## ordered LiHgTe0.5Se0.5 [C2/m, no. 12]
HSE06 results
bulk modulus B: 18 GPa

## Nb3CN2 [Amm2, no. 38]
MACE-MPA-0 (machine-learned potential) results
bulk modulus B: 273 GPa

## Mg2HfS3O [Cm, no. 8]
GGA-PBEsol results
bulk modulus B: 28 GPa

## TiZn2 [P-62m, no. 189]
GGA-PBEsol results
bulk modulus B: 120 GPa

## Y3Sc2InN6 [C2/m, no. 12]
PET-MAD-S 1.6 (machine-learned potential) results
bulk modulus B: 167 GPa

## Ga2Al2N3P [Cmm2, no. 35]
GGA-PBEsol results
bulk modulus B: 151 GPa

## TiIrRhCu [Pmmm]
PET-OMAD-S (machine-learned potential) results
bulk modulus B: 223 GPa

## FeRhCu4 [Amm2, no. 38]
MACE-MPA-0 (machine-learned potential) results
bulk modulus B: 155 GPa

## Mg2CoZnCu2 [C2/m, no. 12]
PET-OMat-S (machine-learned potential) results
bulk modulus B: 91 GPa

## TiAuZn [P63/mmc, no. 194]
MACE-MPA-0 (machine-learned potential) results
bulk modulus B: 128 GPa

## Sr2AgAuO4 [C2/m, no. 12]
MACE-MPA-0 (machine-learned potential) results
bulk modulus B: 75 GPa

## Rb4BeP2 [R-3m, no. 166]
PET-MAD-S 1.6 (machine-learned potential) results
bulk modulus B: 17 GPa

## CaNi2Ga [R-3m, no. 166]
GGA-PBEsol results
bulk modulus B: 75 GPa

## CsRb2Mg3H9 [R3m, no. 160]
GGA-PBEsol results
bulk modulus B: 26 GPa

## MgMn5SSe5 [Cm]
SevenNet-0 (machine-learned potential) results
remark: not the ground state
bulk modulus B: 64 GPa

## LaYP2 [P4/mmm, no. 123]
PET-MAD-S 1.6 (machine-learned potential) results
bulk modulus B: 78 GPa

## HfTi2NbN4 [Pmm2, no. 25]
PET-OMat-S (machine-learned potential) results
bulk modulus B: 267 GPa

## CdAlInO4 [Imma]
GGA-PBEsol results
bulk modulus B: 156 GPa

## Rh3NiAl4 [P4/mmm, no. 123]
MACE-MPA-0 (machine-learned potential) results
bulk modulus B: 192 GPa

## In2GaPAs2 [Imm2, no. 44]
PET-OMAD-S (machine-learned potential) results
bulk modulus B: 60 GPa

## EuTi2Ir2 [I4/mmm, no. 139]
r²SCAN results
bulk modulus B: 136 GPa

## WCo [P4/mmm]
r²SCAN results
bulk modulus B: 305 GPa

## MgNi5 [Cmmm]
EAM (force field) results
bulk modulus B: 120 GPa

## In2Al5P3Sb4 [R3m, no. 160]
GGA-PBEsol results
bulk modulus B: 59 GPa

## wurtzite germanium carbide
r²SCAN results
bulk modulus B: 188 GPa

## Ga5P3As2 [Imm2]
r²SCAN results
bulk modulus B: 82 GPa

## MgCu4P2 [P42/mnm, no. 136]
GGA-PBEsol results
bulk modulus B: 124 GPa

## Mg6HfZr2In3 [C2/m, no. 12]
GGA-PBEsol results
bulk modulus B: 72 GPa

## ordered Ga0.5Al0.5BAs2 [Amm2, no. 38]
GGA-PBEsol results
bulk modulus B: 96 GPa

## Zr2AuGa [Pmmm, no. 47]
GGA-PBEsol results
bulk modulus B: 131 GPa

## CsMgSbCl6 [P312, no. 149]
GGA-PBEsol results
bulk modulus B: 16 GPa

## Y4Rh4PbSi3 [I4mm, no. 107]
PET-OMat-S (machine-learned potential) results
bulk modulus B: 92 GPa